Computed values

Mo₃V₂Nb₄ [#164] (under biaxial strain of +2% in the (0001) plane) was studied in HSE06, where its calculated band gap equals 0.0 eV.

Within TASK, Pb₂Ir₃Co₃Ca₄ [#166] ((0001) biaxial strain, ε_∥ = +3%, ε_⊥ = 0) is found to have a net magnetic moment of 0.4 μB per atom.

Within HSEsol, Fe3CoPd2Ni6 [P4mm] (+1.5% biaxial strain in the (110) plane, other dimensions held) is found to have a calculated band gap of 0.0 eV.

Within r²SCAN, AgZrGe [#139] is found to have a lattice constant a of 3.906 Å, a lattice constant c of 14.53 Å, a density of 8.143 g/cm³ and a mean distance to the nearest neighbour of 2.744 Å.